| crystal | case | theory | remark | net Mo growth per cycle (300 °C) [atoms/nm²] |
|---|---|---|---|---|
| thermal-mode ALD Mo on Mo(321) (precursor: Mo(CO)6, co-reactant: O3) | doses: 10 Pa for 2 s then 100 Pa for 10 s, with 5 s purges | a mean-field microkinetic model on RPBE//rev-vdW-DF2 (worse than guessing on published processes) | this model missed its lab check; every site acts as a step edge in the model; the model has no sink for the precursor's carbon, so any that stays limits growth; saturation is unsure, as dense layers rebuild the surface; unlimited, CVD-like growth from an endless supply of gas, with solid Mo2C favoured; the outcome rests on a by-product's vapour pressure, which is very unsure | 11000 |